First-principles data

Task: estimate the PBEsol ΔSCF on r2SCAN geometries result for a W atom (bonded to 4 O at 1.95 to 2.09 Å and 3 W at 2.67 to 3.29 Å; bonded to the added O; in the electrode's outer plane that the polarization points away from) at interstitial O (in the electrode's outer plane that the polarization points away from) in a stack of orthorhombic Hf0.5Zr0.5O2 between W(001) electrodes with 6.0 more O per nm² (remark: atoms' shifts narrowly missed their lab check; one small model of the interface; the stack has a lower, rebuilt form).
Answer: core-level W 4f7/2 binding energy (from the Fermi level, calibrated to one measured line) 32.42 eV, core-level W 4f binding-energy shift (relative to the mean line inside the electrode without the defect) 1.37 eV, initial-state part of the W 4f shift (relative to the mean line inside the electrode without the defect) 1.50 eV and final-state (screening) part of the W 4f shift (relative to the mean line inside the electrode without the defect) -0.13 eV

Task: estimate the scalar-relativistic r2SCAN result for an isolated pair of neutral O and Zr atoms (lowest electronic state found).
Answer: highest occupied orbital energy (0.15 Å apart) -4.89 eV, highest occupied orbital energy (0.2 Å apart) -4.87 eV, highest occupied orbital energy (0.25 Å apart) -4.33 eV, highest occupied orbital energy (0.3 Å apart) -3.80 eV, highest occupied orbital energy (0.35 Å apart) -3.43 eV and highest occupied orbital energy (0.4 Å apart) -3.28 eV

Q: What does r2SCAN+rVV10 give for the reaction SiH3CH3(g) → SiH2CH3* + H* (dissociative adsorption) at the two atoms of one dimer (bare Si and bare Si) on otherwise Cl-passivated Si(001)-2×1 surface (2.36 nm² surface cell) (remark: not checked against measurements)?
A: The adsorption energy before reaction (negative if bound) is -0.77 eV and the reaction energy (from the separated reactants to the product) is -2.51 eV.

Q: What does PBEsol give for wurtzite AlN with In on 8.33% of the cation sites ((0001) film at 0% biaxial strain, one quasi-random Al44In4N48 cell, lowest unconstrained path found for polarization reversal in 48 formula units) (remark: not checked against measurements)?
A: The switching barrier is 91.6 meV per formula unit.

Q: What does scalar-relativistic r2SCAN give for an isolated Na⁰–Hf⁰ atom pair (spin treatment: unrestricted, state: lowest found)?
A: The net number of unpaired spins (0.6 Å apart) is 1, the net number of unpaired spins (0.7 Å apart) is 1, the net number of unpaired spins (0.8 Å apart) is 1, the net number of unpaired spins (0.9 Å apart) is 1, the net number of unpaired spins (1 Å apart) is 1 and the net number of unpaired spins (1.1 Å apart) is 1.

Q: What does PBE0-D3(BJ)//ωB97X-D3(BJ) give for the gas-phase dissociative electron attachment e⁻ + In(C5Me5)Me2 → InMe2 + C5Me5⁻ (remark: not checked against measurements)?
A: The thermochemical threshold energy at 0 K is 0.98 eV.

Q: What does DD-PBE0 give for F_O in amorphous In-Ga-Zn-O (In:Ga:Zn = 10:1:1) (parent site O, CN = 3: Ga 1.84 Å, In 2.04 Å, In 2.14 Å, Fermi level: CBM, references: ½F2, ½O2) (remark: a learned potential made the glass; not checked against measurements; one site in one model; includes a lasting rearrangement of the glass)?
A: The formation energy (charge -1) is 0.28 eV.

Task: estimate the HSE06//r2SCAN+rVV10 result for the reaction HF(g) → HF(surface, split or whole) on rearranged F-containing amorphous HfO2 after adsorption of 0.8 HF/nm² (1.20 nm² surface cell) (remark: not checked against measurements; one patch of a glass that a learned potential made).
Answer: mean reaction energy (from zero up to this coverage) -0.93 eV